{"formula": "Pb₂Sn₂S₃Se", "sg": "Cm, No. 8", "xc": "DFT (LDA)", "remark": "doubtful: it includes the strain energy of another functional's geometry", "mixing energy relative to Pb₄S₃Se and Sn₄S₃Se in the C2/m structure [meV/atom]": 3.136}
{"formula": "AlNiCo₂", "sg": "P4/mmm, No. 123", "xc": "BEEF-vdW", "volume [A^3/atom]": 11.5}
{"formula": "GeSn₃S₇Se", "sg": "P3m1, No. 156", "xc": "r2SCAN+rVV10", "lowest zone-center optical phonon frequency (negative if imaginary) [cm-1]": 17.44}
{"formula": "W₃Ta₂Nb", "sg": "P2/m, No. 10", "xc": "DFT-r2SCAN", "enthalpy of formation [eV/atom]": -0.05}
{"formula": "GaZnCoPt", "sg": "F4̄3m, No. 216", "xc": "MS-PBEl", "remark": "not the ground state", "density of states within about 0.2 eV of the Fermi energy [states/eV per atom]": 0.400, "avg. Fermi velocity v_F [10⁵ m/s]": 7.133, "degree of spin polarisation around E_F [%]": -16.82, "largest local magnetic moment (spin contribution) [μB]": 1.455}
{"formula": "SrAl4S7", "sg": "C2/c", "xc": "DFT-HSE06", "volumetric mass density [g/cc]": 2.377, "mean nearest-neighbor separation [Å]": 2.290, "cell length a [Å]": 16.46, "b [Å]": 10.91, "unit cell dimension c [Å]": 6.814, "conventional-cell β [deg]": 106.5}
{"formula": "LaHfTaO6", "sg": "P42nm", "xc": "DFT-r2SCAN", "lowest zone-center optical phonon frequency (negative if imaginary) [cm-1]": -41.77, "orientationally averaged electronic relative permittivity ε_r,∞": 4.508, "static refractive index n(0) averaged over directions": 2.123, "birefringence n_∥ − n_⊥ relative to the optic axis": 0.054}
{"formula": "HfK₂Br₆", "sg": "C2/m, No. 12", "case": "at the lattice parameters of Tl₂HfBr₆", "xc": "DFT-PBEsol", "low-frequency dielectric constant": 8.9}
{"formula": "AlCuSeS", "sg": "Pm, No. 6", "xc": "DFT-r2SCAN", "orientationally averaged electronic relative permittivity ε_r,∞": 4.479, "static refractive index n(0) averaged over directions": 2.116}
{"formula": "Al₃GaInAs₅", "sg": "Imm2, No. 44", "xc": "PET-OMAD-S (machine-learned potential)", "enthalpy of formation [eV/atom]": -0.35}
{"formula": "Nb₃Ta₃As₃Sb₂P", "sg": "C2, No. 5", "case": "at 4 GPa", "xc": "DFT-PBEsol", "volume [A^3/atom]": 17.6}
{"formula": "Ta₃Mo", "sg": "Immm, No. 71", "case": "at 8 GPa", "xc": "DFT (LDA)", "density of states within about 0.2 eV of the Fermi energy [states/eV per atom]": 0.874, "avg. Fermi velocity v_F [10⁵ m/s]": 5.197}